Calculated properties

With CCSD(T)//ωB97X-D3(BJ), we obtain for the gas-phase dissociative ionization e⁻ + Ru(allyl)I(CO) → Ru(allyl)(CO) + I⁺ + 2 e⁻ (remark: not checked against measurements; some of this molecule's thresholds have a large triples correction; includes a large, rough spin-orbit shift) a thermochemical threshold energy at 0 K of 13.28 eV. With ωB97M-V//ωB97X-D3(BJ), we obtain for the gas-phase dissociative electron attachment e⁻ + AlCl2(iPr-amd) → AlCl(iPr-amd) + Cl⁻ (iPr-amd: N,N'-diisopropylacetamidinato) (remark: not checked against measurements) a thermochemical threshold energy at 0 K of 1.92 eV. Calculations on the gas-phase ion-pair formation e⁻ + SeMe(OtBu) → Se(OtBu)⁻ + CH3⁺ + e⁻ with B2GP-PLYP-D3(BJ)//ωB97X-D3(BJ) (remark: not checked against measurements) yield a thermochemical threshold energy at 0 K of 10.47 eV. Calculations on the gas-phase ion-pair formation e⁻ + Mn(CF3)(CO)5 → Mn(CF3)(CO)4⁻ + CO⁺ + e⁻ with PBE0-D3(BJ)//ωB97X-D3(BJ) (remark: not checked against measurements) yield a thermochemical threshold energy at 0 K of 12.92 eV. Calculations on the gas-phase dissociative ionization e⁻ + HiPr-fmd → (CH3)2CHNHCHNC(CH3)2 + H⁺ + 2 e⁻ (parent molecule: N,N'-diisopropylformamidine) with CCSD(T)//ωB97X-D3(BJ) yield a thermochemical threshold energy at 0 K of 17.29 eV. With B2GP-PLYP-D3(BJ)//ωB97X-D3(BJ), we obtain for the gas-phase ion-pair formation e⁻ + VO(OEt)3 → V(OEt)3⁺ + O⁻ + e⁻ (remark: not checked against measurements) a thermochemical threshold energy at 0 K of 11.66 eV. Calculations on the gas-phase ion-pair formation e⁻ + Hf(GeH3)(NMe2)3 → Hf(NMe2)3⁺ + GeH3⁻ + e⁻ with r2SCAN-D4//ωB97X-D3(BJ) (remark: not checked against measurements) yield a thermochemical threshold energy at 0 K of 6.70 eV. With r2SCAN-D4//ωB97X-D3(BJ), we obtain for the gas-phase ion-pair formation e⁻ + AlCl2(SMe) → AlCl2⁻ + SMe⁺ (rearranged) + e⁻ (remark: not checked against measurements) a thermochemical threshold energy at 0 K of 9.51 eV. Calculations on the gas-phase ion-pair formation e⁻ + ZrCl3(hfac) → ZrCl3⁺ + hfac⁻ + e⁻ (hfac: hexafluoroacetylacetonato) with PBE0-D3(BJ)//ωB97X-D3(BJ) (remark: not checked against measurements) yield a thermochemical threshold energy at 0 K of 8.84 eV. With r2SCAN-D4//ωB97X-D3(BJ), we obtain for the gas-phase ion-pair formation e⁻ + TaO(OH)(OtBu)2 → Ta(OH)(OtBu)2⁺ + O⁻ + e⁻ (remark: not checked against measurements) a thermochemical threshold energy at 0 K of 12.12 eV. Calculations on the gas-phase dissociative ionization e⁻ + Hf(GeH3)(NMe2)3 → Hf(NMe2)3⁺ + GeH3 + 2 e⁻ with r2SCAN-D4//ωB97X-D3(BJ) (remark: not checked against measurements) yield a thermochemical threshold energy at 0 K of 8.28 eV. With B2GP-PLYP-D3(BJ)//ωB97X-D3(BJ), we obtain for electron-impact ionization of the gaseous pyridine adduct of Ru(CO)4 with loss of neutral pyridine, giving Ru(CO)4⁺ and 2 electrons (py: pyridine) (remark: not checked against measurements) a thermochemical threshold energy at 0 K of 8.96 eV. Calculations on the gas-phase dissociative electron attachment e⁻ + As(NH2)(OtBu)2 → As(OtBu)2⁻ + NH2 with PBE0-D3(BJ)//ωB97X-D3(BJ) (remark: not checked against measurements) yield a thermochemical threshold energy at 0 K of 2.05 eV. With B2GP-PLYP-D3(BJ)//ωB97X-D3(BJ), we obtain for MoCl5(N(SiMe3)2) + e⁻ → MoCl5 + [N(SiMe3)2]⁺ (rearranged) + 2 e⁻, gas phase (hmds: bis(trimethylsilyl)amido) (remark: not checked against measurements) a thermochemical threshold energy at 0 K of 7.69 eV. Calculations on the gas-phase dissociative electron attachment e⁻ + Sb(OH)(OiPr)2 → Sb(OiPr)2⁻ + OH with PBE0-D3(BJ)//ωB97X-D3(BJ) (remark: not checked against measurements) yield a thermochemical threshold energy at 0 K of 2.50 eV. With CCSD(T)//ωB97X-D3(BJ), we obtain for the gas-phase dissociative ionization e⁻ + SnH(OMe)3 → SnH(OMe)2 + OCH3⁺ (rearranged) + 2 e⁻ (remark: not checked against measurements) a thermochemical threshold energy at 0 K of 10.57 eV. With PBE0-D3(BJ)//ωB97X-D3(BJ), we obtain for the gas-phase dissociative electron attachment e⁻ + BH(iPr)2 → BH(iPr)⁻ + iPr (remark: not checked against measurements; a ground state's spin is unsure) a thermochemical threshold energy at 0 K of 3.94 eV. With CCSD(T)//ωB97X-D3(BJ), we obtain for the gas-phase electron-impact dissociative ionization SnF4(NH3) + e⁻ → NH3⁺ + SnF4 + 2e⁻ (remark: not checked against measurements) a thermochemical threshold energy at 0 K of 11.30 eV. With PBE0-D3(BJ)//ωB97X-D3(BJ), we obtain for the gas-phase dissociative electron attachment e⁻ + VPhCl3 → VCl3 + Ph⁻ (remark: not checked against measurements) a thermochemical threshold energy at 0 K of 1.25 eV. With CCSD(T)//ωB97X-D3(BJ), we obtain for the gas-phase dissociative ionization e⁻ + La(iPrCp) → La + iPrCp⁺ (rearranged) + 2 e⁻ (remark: not checked against measurements; a ground state's spin is unsure; spin-contaminated; an atom's spin-orbit lowering may be too small) a thermochemical threshold energy at 0 K of 11.19 eV. With PBE0-D3(BJ)//ωB97X-D3(BJ), we obtain for the gas-phase dissociative ionization e⁻ + Si(OMe)3(dmae) → Si(OMe)2(dmae)⁺ + OCH3 + 2 e⁻ (dmae: 2-dimethylaminoethoxo) (remark: not checked against measurements) a thermochemical threshold energy at 0 K of 8.77 eV. With PBE0-D3(BJ)//ωB97X-D3(BJ), we obtain for the gas-phase dissociative electron attachment e⁻ + LaCl2(NiPr2) → LaCl(NiPr2) + Cl⁻ (remark: not checked against measurements) a thermochemical threshold energy at 0 K of 1.77 eV. With PBE0-D3(BJ)//ωB97X-D3(BJ), we obtain for the gas-phase dissociative ionization e⁻ + V(NtBu)F3 → V(NtBu)F2⁺ + F + 2 e⁻ (remark: not checked against measurements) a thermochemical threshold energy at 0 K of 13.58 eV. Calculations on the gas-phase ion-pair formation e⁻ + InCl2(hfac) → InCl2⁺ + hfac⁻ + e⁻ (hfac: hexafluoroacetylacetonato) with PBE0-D3(BJ)//ωB97X-D3(BJ) (remark: not checked against measurements) yield a thermochemical threshold energy at 0 K of 7.81 eV.